Calculated properties

formula; symmetry; functional; result
CaCu2AlS4; I-42m; r²SCAN; "nearest neighbours (Al–S) 2.24 Å; nearest neighbours (Cu–S) 2.34 Å; nearest neighbours (Ca–S) 2.91 Å"
monoclinic Cl1 Cs4 F2 H1; No. 10; r2SCAN+rVV10; "nearest neighbours (Cs–F) 2.97 Å; nearest neighbours (Cs–H) 3.24 Å; nearest neighbours (Cs–Cl) 3.33 Å"
Zn3SnSb3; R-3; r2SCAN+rVV10; "nearest neighbours (Zn–Sb) 2.69 Å; nearest neighbours (Sn–Sb) 3.08 Å"
tetragonal Cl5 O1 Pa1 Rb2; No. 107; r2SCAN+rVV10; "nearest neighbours (Pa–O) 1.84 Å; nearest neighbours (Pa–Cl) 2.60 Å; nearest neighbours (Rb–Cl) 3.53 Å"
La3O4Te; P4/mmm; r²SCAN; "nearest neighbours (La–O) 2.30 Å; nearest neighbours (La–Te) 3.84 Å"
monoclinic Cu3 Si2 Sr1; No. 12; r²SCAN; "nearest neighbours (Cu–Si) 2.34 Å; nearest neighbours (Sr–Si) 3.19 Å"
monoclinic Mo2 O11 P3; No. 5; r2SCAN+U; "nearest neighbours (P–O) 1.49 Å; nearest neighbours (Mo–O) 1.92 Å"
monoclinic Ag1 Ca8 Ir2; No. 8; r²SCAN; "nearest neighbours (Ca–Ir) 2.89 Å; nearest neighbours (Ca–Ag) 3.20 Å"
C10H8N6O4Tl2; P21/c; r2SCAN+rVV10; "nearest neighbours (C–H) 1.08 Å; nearest neighbours (C–N) 1.16 Å; nearest neighbours (C–O) 1.25 Å; nearest neighbours (O–N) 1.29 Å; nearest neighbours (Tl–O) 2.66 Å"
tetragonal Al3 In1 Zr12; No. 123; r²SCAN; "nearest neighbours (Zr–Al) 3.08 Å; nearest neighbours (Zr–Zr) 3.08 Å; nearest neighbours (Zr–In) 3.11 Å"
monoclinic Cl4 In1 Pu1; No. 15; r2SCAN+rVV10; "nearest neighbours (Pu–Cl) 2.67 Å; nearest neighbours (In–Cl) 2.96 Å"
cubic Ni3 Zn1; No. 221; r²SCAN; "nearest neighbours (Ni–Ni) 2.50 Å; nearest neighbours (Ni–Zn) 2.50 Å"
tetragonal Pd2 Rh1 V2; No. 139; r²SCAN; "nearest neighbours (V–Rh) 2.63 Å; nearest neighbours (V–Pd) 2.69 Å"
tetragonal Co1 Fe6 Ge1; No. 123; r²SCAN; "nearest neighbours (Fe–Co) 2.46 Å; nearest neighbours (Fe–Fe) 2.46 Å; nearest neighbours (Fe–Ge) 2.52 Å"
rhombohedral Bi3 Ce1 Se8 Tl3; No. 166; r2SCAN+rVV10; "nearest neighbours (Ce–Se) 2.88 Å; nearest neighbours (Bi–Se) 2.94 Å; nearest neighbours (Tl–Se) 3.23 Å"
NiRh3B3; R-3; r²SCAN; "nearest neighbours (B–B) 1.95 Å; nearest neighbours (Ni–B) 2.08 Å; nearest neighbours (Rh–B) 2.10 Å"
trigonal H12 N8 Ni1 O6; No. 165; r2SCAN+rVV10; "nearest neighbours (N–H) 1.02 Å; nearest neighbours (O–N) 1.25 Å; nearest neighbours (Ni–N) 2.12 Å"
rhombohedral Ag1 Ce3 Li4 Se8; No. 166; r²SCAN; "nearest neighbours (Li–Se) 2.83 Å; nearest neighbours (Ce–Se) 2.88 Å; nearest neighbours (Ag–Se) 2.91 Å"
La2Ir5P3; Ibam; r²SCAN; "nearest neighbours (Ir–P) 2.34 Å; nearest neighbours (La–Ir) 3.11 Å"
monoclinic Hf1 N4 Zr5; No. 12; r²SCAN; "nearest neighbours (Hf–N) 2.23 Å; nearest neighbours (Zr–N) 2.25 Å"
orthorhombic Br2 I1 Zr1; No. 40; r2SCAN+rVV10; "nearest neighbours (Zr–Br) 2.70 Å; nearest neighbours (Zr–I) 2.90 Å"
orthorhombic Ge1 N1 Ru2 Sr1; No. 63; r²SCAN; "nearest neighbours (Ru–N) 1.85 Å; nearest neighbours (Ru–Ge) 2.54 Å; nearest neighbours (Sr–N) 2.75 Å"
C7H6AgN5; P21/c; r2SCAN+rVV10; "nearest neighbours (N–H) 1.02 Å; nearest neighbours (C–H) 1.08 Å; nearest neighbours (N–N) 1.29 Å; nearest neighbours (C–N) 1.34 Å; nearest neighbours (C–C) 1.38 Å; nearest neighbours (Ag–N) 2.12 Å"
monoclinic Ce1 N6 Pm2 Sm3; No. 12; r²SCAN; "nearest neighbours (Ce–N) 2.48 Å; nearest neighbours (Sm–N) 2.52 Å; nearest neighbours (Pm–N) 2.53 Å"